DFT results

Formula  Symmetry  Method  Elastic stiffness constant C<sub>45</sub> [GPa]  Elastic stiffness constant C<sub>46</sub> [GPa]  Elastic stiffness constant C<sub>56</sub> [GPa]
CoNiZr<sub>2</sub>  P-1  r2SCAN  -2.6  -1.6  -20.9